Calculated properties

We ran DFT-PBEsol on ZrSnS4 [P-4m2] and found that its volume per atom is 21.0 Å3/atom.
We ran DFT-PBE on ordered Hf0.5Zr0.5O2 [P-4m2, #115] and found that its volume per atom is 11.4 Å3/atom.
We ran DFT-r2SCAN on Li8WO6 [R-3] (+1.5% biaxial strain in the (0001) plane) (remark: doubtful) and found that its density of states within about 0.4 eV of the Fermi energy is 0.441 states/eV per atom.
We ran DFT-r2SCAN on NaInSnO4 [Pmc21, #26] and found that its D_calc is 6.084 g/cc, its mean NN distance is 2.107 Å, its length of lattice vector a is 3.197 Å, its cell length b is 5.523 Å, its c-axis length is 9.908 Å and its mean distance between the sodium site and the 3 closest atoms is 2.262 Å.
We ran MACE-MPA-0 (machine-learned potential) on NiCu2 [C2/m, #12] and found that its volume per atom is 11.6 Å3/atom.
We ran DFT-PBEsol on CsZnBr3 [P63/mmc, #194] and found that its effective mass of electrons is 0.30 mₑ.
When Li6SbBi [R-3m, #166] (+0.5% biaxial strain parallel to (0001)) is calculated with DFT-PBEsol, the harmonic mean of the directional hole effective masses is 0.220 mₑ, the energy relative to the unstrained structure is 0.124 meV per atom and the average in-plane normal stress (+ tensile, − compressive) is 0.467 GPa.
When PbSiAs2 [R3m, #160] is calculated with DFT-PBE (remark: doubtful), the average electron speed at the Fermi level is 6.825 10⁵ m/s.